DFT results

Formula	Symmetry	Theory	Calculated bandgap [eV]	experiment
TlSe-type GaInTe₂	-	DFT-HSE06	0.00	-
triclinic Mn₄CaO₈	No. 2	r2SCAN+U	1.11	-
cubic Fe₄TiMg	No. 216	DFT-r2SCAN	0.00	-
Y8RuGa2	C2/m	DFT-r2SCAN	0.00	-
LaAl3Ge3	R-3	DFT-HSE06	0.00	-
orthorhombic Pb₂Cs₂Cl₅F	No. 38	r2SCAN+rVV10	2.72	-
cubic Ni₂₁Fe₂B₆	No. 225	DFT-r2SCAN	0.00	-
Y5Pd2Bi	I4/mcm	DFT-r2SCAN	0.00	-
half-Heusler BiMgLi	No. 216	DFT-HSE06	1.12	band gap 0.4 eV (antifluorite type)
Fr2PdAs2	Cmcm	DFT-HSE06	1.34	-
monoclinic Ag₄Mg₂Ca₃	No. 12	DFT-r2SCAN	0.00	-
orthorhombic AuYSrTe₃	No. 62	DFT-HSE06	1.27	-
tetragonal Pd₂Sc₂Ca	No. 127	DFT-r2SCAN	0.00	-
triclinic TiTl₂RbCl₆	No. 2	DFT-HSE06	2.57	-
monoclinic Fe₁₉TaSc₄P₁₂	No. 6	DFT-r2SCAN	0.00	-
Zr3Ru3SiP2	P-62m	DFT-r2SCAN	0.00	-